Simulation summary

ordered BaLuAgSe₀.₅S₂.₅ [Cm, monoclinic] by HSE -> calculated bandgap energy 1.95 eV
CaZnAl₄ [F-43m, cubic] by DFT-LDA -> calculated bandgap energy 0.00 eV
ZrTiSi [I4/mmm, tetragonal], +2.4% isotropic strain within the (001) plane by GGA-PBEsol -> calculated bandgap energy 0.00 eV
GaAlNAs [P222₁, orthorhombic], -2% isotropic strain within the (010) plane by OFR2 -> calculated bandgap energy 0.00 eV
YAlSe₃ [R3m, rhombohedral] by TASK -> calculated bandgap energy 2.54 eV
SrAl₂Te₂Se₂ [Pnc2, orthorhombic] by GGA-PBEsol -> calculated bandgap energy 1.96 eV
LaTiP₂ [R-3m, rhombohedral] by GGA-PBEsol -> calculated bandgap energy 0.00 eV
15R-carborundum by TPSSh -> calculated bandgap energy 2.57 eV; vs lab value: band gap 3.0 eV (15R, indirect)
MgK₂ZnH₅F [I4mm, tetragonal] by r²SCAN+D4 -> calculated bandgap energy 1.48 eV
wurtzite magnesium selenide, -1.2% isotropic strain within the (10-10) plane by evGW0@PBEsol -> calculated bandgap energy 4.28 eV; vs lab value: unstrained MgSe (zinc blende, F-43m): band gap 4.05 eV (300 K)
Ba₆Na₂CdIn₃ [Immm, orthorhombic] by r²SCAN -> calculated bandgap energy 0.00 eV
HfZrRuZn [I4/mmm, tetragonal] by HSE -> calculated bandgap energy 0.00 eV
AgNi₂Sn [P4/mmm, tetragonal] by r²SCAN -> calculated bandgap energy 0.00 eV
CaMg₇ [P-6m2, hexagonal] by HSE -> calculated bandgap energy 0.00 eV
Ca₂AuCu₃ [Cm, monoclinic] by HSEsol+SOC -> calculated bandgap energy 0.00 eV
ordered Ta₀.₅Nb₀.₅Pd₅ [C2/m, monoclinic] by GGA-PBEsol -> calculated bandgap energy 0.00 eV